[r²SCAN+rVV10] Mo(110), with half a layer of O in threefold hollows (2×1), reaction Ru(EtCp)2 → C14H17Ru* + H* (by C-H scission, on the surface's metal atoms; Ru(EtCp)2 = bis(ethylcyclopentadienyl)ruthenium) at a full inhibitor layer of (dimethylamino)trimethylsilane (bound by SiMe3(NMe2) → SiC3H9* + C2H6N*; 1.1 per nm²), 1.82 nm² cell (remark: not checked against measurements; the inhibitors move aside, over an unknown barrier): reaction energy to the adsorbed products, relative to the separated reactants = 0.00 eV
[rev-vdW-DF2//r²SCAN+rVV10] amorphous Al2O3 with 7.2 F per nm², reaction F* + Hf(MeCp)2Me(OMe) → OMe* + Hf(MeCp)2MeF (Hf(MeCp)2Me(OMe) = methoxo(methyl)bis(methylcyclopentadienyl)hafnium), 2.22 nm² cell (remark: not checked against measurements; one patch of a glass that a learned potential made; the slab has a lower form): reaction energy to the adsorbed products, relative to the separated reactants = -1.10 eV, net reaction energy with reactants and products at infinite separation = -0.02 eV, desorption energy of the gaseous by-product = 1.08 eV
[rev-vdW-DF2//r²SCAN+rVV10] Cu(111) (clean surface), reaction [C4H9S]* + Co(CO)3(NO) → [C4H9S]Co(CO)2(NO)* + CO at a full inhibitor layer of butanethiol (bound by BuSH → C4H9S* + ½ H2; 6.1 per nm²), less one molecule per cell,, lateral cell area: 1.48 nm² (remark: not checked against measurements; the top may be a constrained point on the way into the layer): TS energy relative to separated reactants = 1.06 eV, transition-state energy relative to the adsorbed state = 1.47 eV
[r²SCAN+rVV10] amorphous HfO2 with 6.7 OH/nm², reaction Hf(NMe2)4 → HfC8H24N4(H)* (in which the surface's O-H bond parts, with what it took from the surface in brackets; Hf(NMe2)4 = tetrakis(dimethylamido)hafnium) at a full inhibitor layer of butyl(dimethylamino)dimethylsilane (bound by SiMe2(nBu)(NMe2) + H* → SiC6H15* + C2H7N; 2.5 per nm²), less one molecule per cell,, lateral cell area: 1.19 nm² (remark: one patch of a glass that a learned potential made): d_TS(N–H), reacting atoms = 1.43 Å, d_TS(O–H), reacting atoms = 1.11 Å